Simulation summary

compound & symmetry & system & theory & remark & result \\
\hline
Cr-Zn-Al compound CrZnAl$_{2}$ & I-4m2 & with the lattice vectors of WZnAl$_{2}$ & HSE & - & min. optical phonon freq. at Γ (imag. as negative) 165.6 cm^-1 \\
NbV$_{3}$C$_{4}$ (niobium vanadium carbide) & Pm-3m & - & PET-OMAD-S (machine-learned potential) & - & min. optical phonon freq. at Γ (imag. as negative) 157.9 cm^-1 \\
Nb-Au compound NbAu$_{2}$ & Immm & - & r²SCAN & - & min. optical phonon freq. at Γ (imag. as negative) 82.38 cm^-1 \\
BaLa2O3 & P-3m1 & - & GGA-PBEsol & - & min. optical phonon freq. at Γ (imag. as negative) 82.27 cm^-1 \\
MoVC (molybdenum vanadium carbide) & P2$_{1}$/m & - & PET-OMat-S (machine-learned potential) & - & min. optical phonon freq. at Γ (imag. as negative) 178.2 cm^-1 \\
Al$_{5}$N$_{2}$P$_{3}$ & R3m & - & r²SCAN & - & min. optical phonon freq. at Γ (imag. as negative) 79.43 cm^-1 \\
CsAg$_{2}$TlCl$_{4}$ (cesium silver thallium chloride) & P2/m & - & r2SCAN+D4 & - & min. optical phonon freq. at Γ (imag. as negative) 22.74 cm^-1; ⟨ε$_{∞}$⟩ 3.853; polarization-averaged long-wavelength refractive index 1.963 \\
SrCuAgSiSSe$_{3}$ & P1 & - & r²SCAN & - & min. optical phonon freq. at Γ (imag. as negative) 31.19 cm^-1 \\
V$_{2}$PtSi$_{2}$ (vanadium platinum silicide) & Immm & - & PET-OMat-S (machine-learned potential) & - & min. optical phonon freq. at Γ (imag. as negative) 128.7 cm^-1 \\
CsLiMgTe$_{2}$ (cesium lithium magnesium telluride) & I-4m2 & - & GGA-PBEsol & - & min. optical phonon freq. at Γ (imag. as negative) 49.79 cm^-1; ⟨ε$_{∞}$⟩ 5.135; polarization-averaged long-wavelength refractive index 2.266; birefringence (n$_{e}$ − n$_{o}$) -0.079 \\
NbTi$_{3}$Sb$_{2}$P$_{2}$ & P3m1 & uniaxial strain ∥ [0001]: +3%, transverse dimensions constant & GGA-PBEsol & - & min. optical phonon freq. at Γ (imag. as negative) 92.81 cm^-1 \\
In$_{3}$C$_{2}$ (indium carbide) & R-3m & - & PET-OMAD-S (machine-learned potential) & - & min. optical phonon freq. at Γ (imag. as negative) 38.65 cm^-1 \\
YZrB$_{4}$ (yttrium zirconium boride) & P6/mmm & - & HSE & - & min. optical phonon freq. at Γ (imag. as negative) 198.8 cm^-1 \\
pyrophyllite dehydroxylate (Al$_{2}$Si$_{4}$O$_{11}$) & - & (001) biaxial strain, ε = +2.25% & SevenNet-0+D3(BJ) (machine-learned potential) & - & min. optical phonon freq. at Γ (imag. as negative) 85.64 cm^-1 \\
Ta-Rh-Ni compound TaRh$_{2}$Ni & P4/mmm & - & LDA & - & min. optical phonon freq. at Γ (imag. as negative) 129.9 cm^-1 \\
Cs$_{2}$MgH$_{4}$ (cesium magnesium hydride) & I4/mmm & - & PET-OMat-S+D3(BJ) (machine-learned potential) & - & min. optical phonon freq. at Γ (imag. as negative) 78.55 cm^-1 \\
Zn$_{4}$Al$_{3}$GaAs$_{4}$O$_{4}$ & P1 & - & r²SCAN & - & min. optical phonon freq. at Γ (imag. as negative) 76.57 cm^-1 \\
Co-Pd compound CoPd$_{3}$ & P4/mmm & (001) biaxial strain, ε = +1% & SOGGA & - & min. optical phonon freq. at Γ (imag. as negative) 119.9 cm^-1 \\
CF$_{5}$NS$_{2}$ & P-1 & external pressure of 4 GPa & HSE06+D3(BJ) & - & min. optical phonon freq. at Γ (imag. as negative) 55.51 cm^-1 \\
HfRuVSi$_{2}$ (hafnium ruthenium vanadium silicide) & I-4m2 & - & HSE & doubtful & min. optical phonon freq. at Γ (imag. as negative) 116.7 cm^-1 \\
SrCdO2 & R-3m & - & LDA & - & min. optical phonon freq. at Γ (imag. as negative) 102.9 cm^-1 \\
La2Ag3AuSi4 & C222 & at 1.5 GPa & GGA-PBEsol & - & min. optical phonon freq. at Γ (imag. as negative) 76.81 cm^-1 \\
YClBr$_{2}$ & C2/m & (001) biaxial strain, ε = +1.5% & LDA & - & min. optical phonon freq. at Γ (imag. as negative) 37.01 cm^-1 \\
BaPdCuGa & R3m & +3% biaxial strain in the (0001) plane, other dimensions held & r²SCAN & - & min. optical phonon freq. at Γ (imag. as negative) 41.08 cm^-1 \\
In$_{3}$AlPAs$_{3}$ & R3m & uniaxial strain ε = -3% along [1-100] & r²SCAN & - & min. optical phonon freq. at Γ (imag. as negative) 37.39 cm^-1 \\
Ru-Sn compound RuSn$_{2}$ & I4/mcm & (110) biaxial strain, ε = -2% & GGA-PBEsol & - & min. optical phonon freq. at Γ (imag. as negative) 39.00 cm^-1 \\
Mg$_{2}$MoO$_{5}$ (magnesium molybdenum oxide) & Cmcm & - & r²SCAN & - & min. optical phonon freq. at Γ (imag. as negative) -155.0 cm^-1; ⟨ε$_{∞}$⟩ 4.354; polarization-averaged long-wavelength refractive index 2.087 \\
Mo-Pt compound MoPt$_{2}$ & Immm & - & optB88-vdW & - & min. optical phonon freq. at Γ (imag. as negative) 107.7 cm^-1 \\
Ta-Cu-Pt-Al compound Ta$_{4}$CuPtAl$_{4}$ & Amm2 & - & GGA-PBEsol & - & min. optical phonon freq. at Γ (imag. as negative) 83.77 cm^-1 \\
Sc-Au-Al compound ScAu$_{4}$Al & F-43m & - & WC & - & min. optical phonon freq. at Γ (imag. as negative) -74.07 cm^-1 \\
LiCuGa$_{2}$Se$_{2}$S$_{2}$ & C2 & (010) biaxial strain, ε = +2.4% & PET-OMat-S+D3(BJ) (machine-learned potential) & - & min. optical phonon freq. at Γ (imag. as negative) 68.94 cm^-1 \\
Ba$_{2}$CaScSb$_{2}$ (barium calcium scandium antimonide) & P-4m2 & - & optB88-vdW & - & min. optical phonon freq. at Γ (imag. as negative) 48.68 cm^-1 \\